Relaxed structures from a DFT study of the recoil ejection of H from the surface of Si(110), with one H on each top Si atom, then modified (added HF: 2.4 per nm²)

They can include metastable forms, forms that only their symmetry keeps from distorting, and reference structures, such as a clean host or a free molecule. Many lattices were held, and may come from another functional. Learned potentials proposed many of the starting structures, and made any amorphous part.

A slab (3 F, 27 H and 60 Si atoms), relaxed in r2SCAN with the first 24 atoms held:
90
Lattice="11.531 0 0 0 10.8715 0 0 0 26.1" pbc="T T F"
H 0 0.874 2
H 3.844 0.874 2
H 7.687 0.874 2
H 1.922 3.203 2
H 5.766 3.203 2
H 9.609 3.203 2
H 0 6.309 2
H 3.844 6.309 2
H 7.687 6.309 2
H 1.922 8.639 2
H 5.766 8.639 2
H 9.609 8.639 2
Si 0 0 3.214
Si 3.844 0 3.214
Si 7.687 0 3.214
Si 1.922 4.077 3.214
Si 5.766 4.077 3.214
Si 9.609 4.077 3.214
Si 0 5.436 3.214
Si 3.844 5.436 3.214
Si 7.687 5.436 3.214
Si 1.922 9.513 3.214
Si 5.766 9.513 3.214
Si 9.609 9.513 3.214
Si 3.847 1.366 5.121
Si 7.689 1.369 5.108
Si 11.529 1.361 5.128
Si 1.92 2.719 5.137
Si 5.766 2.721 5.118
Si 9.614 2.725 5.144
Si 0.001 6.788 5.129
Si 3.837 6.794 5.125
Si 7.693 6.793 5.126
Si 5.765 8.145 5.129
Si 1.919 8.156 5.124
Si 9.612 8.153 5.134
Si 3.86 0.005 7.033
Si 11.525 0.007 7.048
Si 5.758 4.086 7.028
Si 3.831 5.431 7.041
Si 7.69 5.429 7.043
Si 1.932 9.541 7.024
Si 5.767 9.505 7.049
Si 7.68 10.868 7.002
Si 1.919 4.055 7.08
Si 9.614 4.076 7.087
Si 0.009 5.432 7.054
Si 9.605 9.52 7.055
Si 7.657 1.395 8.872
Si 5.738 2.74 8.945
Si 3.836 6.8 8.949
Si 0.027 6.874 8.904
Si 1.953 8.199 8.933
Si 3.861 1.327 8.972
Si 11.517 1.322 9.001
Si 1.918 2.671 9
Si 9.601 2.691 9.014
Si 7.696 6.79 8.953
Si 5.78 8.142 8.971
Si 9.599 8.173 8.986
H 7.632 0.497 10.062
H 0.106 6.061 10.146
Si 5.708 4.111 10.848
Si 3.801 5.443 10.862
Si 7.609 5.45 10.872
Si 1.965 9.524 10.865
Si 0.01 10.82 10.905
Si 3.92 10.831 10.892
Si 2.141 3.822 11.034
Si 9.405 3.975 10.991
Si 5.687 9.28 11.024
Si 9.739 9.297 11.055
H 10.616 4.794 11.194
H 0.875 4.352 11.582
H 2.649 2.828 12.018
H 5.691 3.229 12.047
H 5.156 8.236 11.954
H 10.25 8.218 11.957
H 0.094 0.84 12.092
H 3.925 0.818 12.109
H 3.805 6.273 12.098
H 7.621 6.315 12.09
H 1.961 8.617 12.051
Si 7.7 9.943 12.077
H 7.648 0.526 12.355
Si 9.197 3.095 13.143
H 7.696 9.245 13.394
F 9.845 1.682 13.473
F 7.696 3.007 13.655
F 9.918 4.142 14.097
